{"compound": "near-interface regular Hf–O bond, a-HfO2 on a-Al2O3", "system": "1.3 Å into the amorphous HfO2 from interface 1, total charge 0, reaction: Hf-O + H2 → Hf-H + H-O", "method": "r²SCAN + harmonic transition-state theory", "remark": "one path at one site in one model; the bonds that change differ from those named; only H's modes are counted; no tunnelling; not checked against measurements", "factor by which the reverse reaction is faster with hydrogen than with deuterium at 125 °C": 3.0, "factor by which the reverse reaction is faster with hydrogen than with deuterium at 400 °C": 2.1}
{"compound": "SiO2 on Si0.5Ge0.5(001) coherently strained to Si", "system": "Si dangling bond (backed by two Si and one Ge, a model of the Pb1 centre) near the interface, 1.0 Å into the Si0.5Ge0.5 from interface 1, total charge +1, reaction: Si-H → bare Si + H in a nearby bond", "method": "r²SCAN + harmonic transition-state theory", "remark": "one path at one site in one model; only H's modes are counted; no tunnelling; the same calculation in HSE06 missed its lab check", "factor by which the reverse reaction is faster with hydrogen than with deuterium at 125 °C": 1.8, "factor by which the reverse reaction is faster with hydrogen than with deuterium at 400 °C": 1.6}
{"compound": "regular Si-N bond near the interface of nitrided SiO2 on Si(001)", "system": "1.5 Å into the amorphous SiO2 from interface 1, total charge 0, reaction: Si-N + H2 → Si-H + H-N", "method": "r²SCAN + harmonic transition-state theory", "remark": "one path at one site in one model; may include a change elsewhere in the stack; only H's modes are counted; no tunnelling; not checked against measurements", "factor by which the reverse reaction is faster with hydrogen than with deuterium at 125 °C": 4.4, "factor by which the reverse reaction is faster with hydrogen than with deuterium at 400 °C": 2.5}
{"compound": "a Ge dangling bond (backed by two Ge and one Si) near the interface of SiO2 on relaxed Si0.25Ge0.75(001)", "system": "0.5 Å into the Si0.25Ge0.75 from interface 2, total charge 0, reaction: Ge-H → bare Ge + H in a nearby bond", "method": "r²SCAN + harmonic transition-state theory", "remark": "one path at one site in one model; the products have a lower arrangement; only H's modes are counted; no tunnelling; the same calculation in HSE06 missed its lab check", "factor by which the reverse reaction is faster with hydrogen than with deuterium at 125 °C": 1.9, "factor by which the reverse reaction is faster with hydrogen than with deuterium at 400 °C": 1.6}